DFT results

According to PBEsol, interstitial N at the coincidence interface of NiAl(110) with N-terminated wurtzite AlN(000-1) (one solute atom per 0.93 nm², matched at 8:11 surface cells, rotated by 12.4°, AlN strained by 3.7% and -2.7%) (remark: not checked against measurements; an idealized interface, with no sites tried inside the AlN) has a segregation energy from an interstitial site in bulk NiAl (negative if bound) (most stable site) of -2.01 eV.